First-principles data

Formula  Symmetry  System  Functional  Remark  Result
the reaction Ta(N(CH3)2)5(g) + 3/2 [Al(N(CH3)2)3]2(g) → Al3Ta(s) + 9/2 HN(CH3)2(g) + 19/2 CH3NCH2(g) + 5/2 H2(g)  -  -  RPBE//rev-vdW-DF2  this method missed its lab check, putting depositions too far uphill  ΔE_rxn (electronic) 10.63 eV; Gibbs free energy of reaction at 200 °C and 1 bar partial pressure of each gas -1.62 eV; Gibbs free energy of reaction at 300 °C and 1 bar partial pressure of each gas -3.88 eV; Gibbs free energy of reaction at 400 °C and 1 bar partial pressure of each gas -6.13 eV
gas-phase reaction SiCpF3 → SiF3 + Cp  -  -  a collision-limit estimate on PBE0-D3(BJ)  not checked against measurements  upper limit of log10 k∞ (k∞ in s⁻¹) at 200 °C -16.7; upper limit of log10 k∞ (k∞ in s⁻¹) at 300 °C -10.3; upper limit of log10 k∞ (k∞ in s⁻¹) at 400 °C -5.9
FSG (SiOF) with 7 at.% F (modeled as Si36F8O68)  -  one HCl molecule, solute at rest in its lowest-energy site in one amorphous cell, centred 3.05 Å from the nearest atom of the solute-free host, minimum solute–host separation r(H–O) = 2.02 Å  r2SCAN+rVV10  the glass is a bond-switching model  sum of the net Bader charges of the molecule's atoms 0.00 e; intramolecular bond length 1.289 Å; greatest distance moved by any atom of the glass 0.08 Å; ΔE_strain of the amorphous host 0.03 eV
added Y atom in a-Ti42C17N41  -  relaxed from the largest voids, site-averaged  DFT (r2SCAN)  a learned potential made the glass  Bader effective charge of Y at the easiest hop's saddle, positive for electron loss 1.95 e; Bader volume of Y at the transition state of the easiest hop 13.7 Å3; atomic magnetic moment of Y at the saddle of the minimum-barrier hop 0.0 Bohr magnetons; nearest-neighbour distance of Y at the saddle point of the lowest-barrier hop 2.18 Å
the gas-phase silylation WOF4 + SiH4 → WO(SiH3)F3 + HF  -  -  CCSD(T)//ωB97X-D3(BJ)  not checked against measurements  298 K reaction enthalpy 124.2 kJ/mol
polar orthorhombic (Pca21) HfO2 with 50% Zr on the cation sites, the dopants filling adjacent cation planes in turn, normal to the b axis  -  stress-free Hf16Zr16O64 cell, monodomain, 1 = long axis, 3 = polarization direction with fluorite as the nonpolar reference  hybrid DFT (HSE06)  not checked against measurements  piezoelectric charge coefficient (d33) -1.7 pm/V; piezoelectric charge coefficient (d31) -4.0 pm/V; piezoelectric charge coefficient (d32) -1.9 pm/V; piezoelectric charge coefficient (d15) -3.5 pm/V; piezoelectric charge coefficient (d24) 6.2 pm/V; d33,f piezo coefficient of a clamped thin film (c-axis direction) -3.32 pm/V
O3 on clean anatase TiO2(101)  -  molecular adsorption, coverage 0.86 nm⁻²  r2SCAN+rVV10  -  closest bonding distance of adsorbate O to surface Ti 2.33 Å; largest change in d(O–O) from the free to the adsorbed molecule 0.036 Å
isolated O⁰–Xe⁰ atom pair  -  lowest potential curve found, separated-atom asymptote set to zero  scalar-relativistic PBE0  not checked against measurements  E_int at R = 1.1 Å 43.18 eV; E_int at R = 1.2 Å 25.13 eV; E_int at R = 1.3 Å 14.25 eV; E_int at R = 1.4 Å 7.821 eV; E_int at R = 1.5 Å 4.115 eV; E_int at R = 1.6 Å 2.068 eV
bare Ir(111)  -  C atom (in C8H13Pt; bonded to 3 H and C) of the adsorbed product of the step Pt(MeCp)Me3 → Pt(MeCp)Me2* + Me*, coverage 0.98 per nm²  RPBE ΔSCF on r2SCAN+rVV10 geometries  its lab check passed, but had no case like this; the product may have lower forms  binding energy Eb of the carbon 1s level with respect to the Fermi energy after calibration to one experimental line 284.39 eV
free-standing (-111) slab of monoclinic (P21/c) HfO2 with 6 cation layers  -  bare slab, 2 Sc_Hf + 1 V_O per 44 Å² cell, Sc in the 2nd cation layer  r2SCAN+rVV10  not checked against measurements  average ECN of Sc 5.8; avg. bond length (Sc) 2.095 Å; average atoms-in-molecules (AIM) charge on scandium 2.09 e; shortest Sc–Sc distance 3.14 Å; nearest oxygen vacancy–scandium distance 2.20 Å; average change in bond vectors far from the dopants 0.00 Å
P21/c monoclinic phase of Hf0.5Zr0.5O2 with Gd dopants at 6.25% of cation sites and charge-neutralizing O vacancies at 1.56% of sites  -  film constrained in plane to the (001) net of the polar phase, biaxially strained by +3%, own lowest-energy orientation, alloy modeled by one Hf15Zr15Gd2O63 SQS  DFT-LDA  not checked against measurements  average clamped static dielectric constant 18.5; static relative permittivity perpendicular to the film, strain fixed, long and twofold axes in-plane 20.3; average high-frequency dielectric constant ε∞ 5.04; lowest principal static κ at fixed strain 16.1; intermediate principal component of the static permittivity tensor (clamped) 19.1; largest principal static εr at constant strain 20.3
solid Ti(mmp)2(OtBu)2  -  molecular crystal, space group P212121, 4 formula units per primitive cell, hypothetical packing copied from the Hf analogue, an ordered model of a disordered crystal  rev-vdW-DF2  this method missed its lab check on differences between like compounds; this functional's sublimation energies depend on the pseudopotentials  static-lattice sublimation energy 122.5 kJ/mol; sublimation enthalpy at 298 K, estimated as the static lattice energy magnitude minus 2RT 117.5 kJ/mol; cohesive energy of the crystal relative to unrelaxed molecules 139.7 kJ/mol; molecular relaxation energy (gas-phase minimum minus isolated molecule at its crystal geometry) -17.2 kJ/mol
Ge  -  aluminum substitutional complexed with an arsenic substitutional (AlGe–AsGe), at the measured lattice, charge 0, atom: Al with 3 Ge at 2.44 to 2.45 Å and 1 As at 2.48 Å, part of the defect  HSE06 ΔSCF on r2SCAN geometries  such values missed their lab check, which had only other elements; one k-point can split like atoms by about 0.3 eV  Al 2p core-level binding energy shift relative to substitutional Al on the Ge site in charge state -1 0.63 eV
H-capped Si(100)-(2×1) dimer surface, one H per dimer atom, after I substitution of 5.1 H per square nanometre  -  removal of one surface atom as SiI4(g), lateral cell area of 1.18 nm²  rev-vdW-DF2//r2SCAN+rVV10  not checked against measurements; an upper bound  removal energy at the easiest site found, with any ligands taken from the surface 6.42 eV
wurtzite GaN  P63mc  Ca on Ga's site, charge -1, no free-carrier scattering, 1e20 defects/cm³  PBEsol (partly with r2SCAN force constants) + T-matrix and Boltzmann transport  the same calculation in r2SCAN missed its lab check on dopants that give free carriers; the defect's scattering is probably a little low  lattice thermal conductivity perpendicular to the c axis at 300 K 131 W m-1 K-1; lattice thermal conductivity along the c axis at 300 K 123 W m-1 K-1
bare Ru(0001) slab  -  C atom (bonded to 3 H and Si; one of 3 alike) of intact adsorbed SiMe3Cl, θ = 0.99 nm⁻²  PBEsol ΔSCF on r2SCAN+rVV10 geometries  its lab check passed, but had no case like this; at best metastable, as a reacted form is lower  binding energy Eb of the carbon 1s level with respect to the Fermi energy after calibration to one experimental line 284.13 eV
vapor-phase conversion of MoCl5 to Mo(CH3N(CH3)NH)Cl4 by protonolysis with (CH3)2NNH2 (byproduct HCl)  -  -  ωB97M-V//ωB97X-D3(BJ)  -  quantum tunnelling correction factor at 100 °C from the Eckart model for the highest transition state 1; quantum tunnelling correction factor at 200 °C from the Eckart model for the highest transition state 1; quantum tunnelling correction factor at 300 °C from the Eckart model for the highest transition state 1; quantum tunnelling correction factor at 400 °C from the Eckart model for the highest transition state 1
layer of F adatoms on the (100) surface of TiN with mixed N-Ti termination  -  simulation cell of 1.07 nm² in the surface plane  RPBE//rev-vdW-DF2  not checked against measurements; the surface itself rearranges; may be far too high, as forms that rebuild the surface were set aside  integral formation energy per adsorbate at 17.7 nm⁻², referred to gaseous F2 -2.92 eV
phosphosilicate glass with one P to eight Si (modelled as Si32P4O74)  -  one NH3 molecule  rev-vdW-DF2 on r2SCAN+rVV10 geometries  not checked against measurements; the glass is a bond-switching model  binding energy at the deepest site in the host (free gas as zero, negative if bound, median across 5 cells) -0.72 eV
single Sr atom on unsupported graphene with a six-carbon pore, one hexagon in size, whose 6 pore-edge atoms are substituted by O  -  -  RPBE on r2SCAN+rVV10 geometries  the same calculation in r2SCAN+rVV10 missed its lab check  Eb at the lowest-energy site, relative to the free atom (positive = bound) 1.46 eV; ΔE_min (ref. adatom on pristine sheet) -1.10 eV
a-Si3N4 with 4.3 NH2/nm² and 4.3 NH/nm²  -  reaction [C2H3O2]* + HfCpCl3 → Cl* + [C2H3O2]Hf(C5H5)Cl2 (HfCpCl3 = trichloro(cyclopentadienyl)hafnium) at a full inhibitor layer of acetic acid (bound by AcOH + NH2* → C2H3O2* + NH3; 4.3 per nm²), lateral cell area: 1.16 nm²  r2SCAN+rVV10  not checked against measurements; its edge-sharing tetrahedra may be unusually reactive; one patch of a glass that a learned potential made; the slab has a lower form  overall reaction energy, separated reactants to separated products 0.24 eV
gas-phase dissociative ionization e⁻ + SnF4(NHMe2) → SnF3(NHMe2) + F⁺ + 2 e⁻  -  -  PBE0-D3(BJ)//ωB97X-D3(BJ)  not checked against measurements  0 K thermochemical threshold energy 22.06 eV
single Sn atom on free-standing ML 1H-MoS2 with one empty S column  -  adsorption geometry, 79-atom sheet under periodic boundary conditions  r2SCAN+rVV10  -  highest occupied eigenvalue aligned to the electrostatic vacuum potential on the atom's side -5.48 eV; E_LUMO vs. vacuum level on the side with the atom -4.91 eV
4H-SiC  P63mc  Zn on C's site, 4H polytype, hexagonal (h) C site, neutral, 2 unpaired electrons, averaged over directions  r2SCAN + T-matrix and Boltzmann transport  this method missed its lab check; leaves out scattering by the defect's spin or reorientation; may not be converged in the phonon mesh; rough, as it's largely extrapolated to long waves  lattice thermal conductivity κL (300 K, 1e21 defects/cm³) 44.5 W m-1 K-1
hydrogen interstitial defect in amorphous In-Ga-Zn oxide of metal composition In:Ga:Zn = 2:1:3  -  EF at CBM, ½H2 as reference state, 162-atom structure no. 6  HISS  a learned potential made the glass; the activation energy is too high, to judge by measurements  combined formation (lowest) and long-range migration energy, E_f + Eb, in the +1 charge state 0.45 eV
Ba2Cu3P4  Ibam  r2SCAN structure, axes c < a < b  PBEsol + Boltzmann transport with a constant relaxation time  the same calculation in r2SCAN missed its lab check on Hall coefficients for a constant mean free path  ordinary Hall coefficient for B ∥ a and ωcτ ≪ 1 at 295 K (RH < 0 for electrons) 7.01 ×10⁻¹⁰ m³/C; ordinary Hall coefficient R0 at 295 K in a weak field parallel to b (negative for electron-like carriers) 9.58 ×10⁻¹⁰ m³/C; initial slope dρ_H/dB of the ordinary Hall resistivity at 295 K for B ∥ c (negative if electron-like) 9.45 ×10⁻¹⁰ m³/C; directionally averaged low-field Hall coefficient R0 at T = 295 K 8.68 ×10⁻¹⁰ m³/C
polar orthorhombic Hf0.5Zr0.5O2 with Ti substituting for 6.25% of the cations  -  ε = -3% (biaxial), (001) film, Hf15Zr15Ti2O64 SQS supercell, uniform P reversal along the tetragonal-mediated path  DFT (r2SCAN)  not checked against measurements  ferroelectric switching barrier 74.8 meV per formula unit; ΔE between final and initial polarization states, E_final − E_initial, with dopants kept on their original sites 2.9 meV per formula unit; ferroelectric polarization Ps along c, half of the total reversal 2P_s 63.5 μC cm⁻²
CH2C(C)CH2(ads) → CH2CC(ads) + CH2(ads) on Al-terminated theta-CuAl2(001)  -  -  optB88-vdW//rev-vdW-DF2  not checked against measurements; the surface itself rearranges  reaction energy relative to isolated adsorbed species, without coadsorbate interactions 0.06 eV
gas-phase reaction Bi(NEtMe)3 → Bi(NHMe)(NEtMe)2 + C2H4  -  -  PBE0-D3(BJ)  not checked against measurements  ΔH_298K for the reaction 95.8 kJ/mol; reaction entropy change at 298 K, 1 bar 175 J/(mol K)
gas-phase dissociative electron attachment e⁻ + Me-amd → CH3NCNCH3 + CH3⁻  -  parent molecule: the neutral radical of the N,N'-dimethylacetamidinato ligand  B2GP-PLYP-D3(BJ)//ωB97X-D3(BJ)  not checked against measurements  0 K thermochemical threshold energy 0.93 eV
zinc-blende GeSi  F-43m  Sn on Si's site, ordered model, neutral  r2SCAN + T-matrix and Boltzmann transport  this method missed its lab check; the real, disordered material conducts heat much less well  defect density threshold for 10% suppression of κph at T = 300 K 2.4e+18 cm⁻³; defect density threshold for 50% suppression of κph at T = 300 K 5.4e+19 cm⁻³
antipolar orthorhombic (Pbca) ZrO2 with Sc on 6.25% of the cation sites and compensating vacancies on 1.56% of the O sites  -  clamped to the polar phase's (111) plane at 0% biaxial strain, in its own lowest orientation, one quasi-random Zr30Sc2O63 cell  DFT (r2SCAN)  not checked against measurements  calculated electronic band gap (counting any defect levels) 3.93 eV